amorphous InGaZnO4 with a low mass density of 4.75 g cm⁻³, O atom (bonded to 2 In, 1 Ga and 1 Zn; 3.28 Å from the defect) at an O vacancy (charge +2; the missing O was bonded to 2 In and 1 Ga; nearest metals In at 1.9 Å, In at 2.5 Å, Ga at 2.7 Å, Ga at 3.4 Å and In at 3.8 Å) by r²SCAN (remark: such values missed their lab check; a learned potential made the glass) -> NQCC C_Q for ¹⁷O 1.60 MHz, quadrupolar asymmetry parameter ηQ 0.38